DFT results

When an O atom (bonded to 1 Ga and 2 Zn at 1.81 to 1.93 Å) in InGaZnO4 (amorphous, low density, 5.24 g/cm³) (defect-free, melt-quenched sample 6) is calculated with r2SCAN with semicore states (remark: such values missed their lab check; a learned potential made the glass), the ¹⁷O QCC (C_Q) is 4.82 MHz.